Calculated properties

Bi2As2Se3O4 (Amm2)
functional: HSE06
calculated energy band gap: 0.63 eV

SrRuNiO6 (11-20) (P312), film 7.5 angstroms in thickness
functional: r²SCAN
remark: doubtful
highest spin magnetic moment among all atomic sites: 1.889 μB